First-principles data

Compound & Case & Method & Closest-contact distance between adsorbate C and surface Ti atoms not bonded to each other [angstrom] & Largest change in d(C–O) from the free to the adsorbed molecule [angstrom] \\
\hline
CO adsorbed on fluorinated anatase TiO$_{2}$(101), with 5.2 terminal F and 5.2 bridging F per nm² & coverage 0.86 × 10¹⁴ cm⁻², molecular state & r2SCAN+rVV10 & 3.88 & -0.001 \\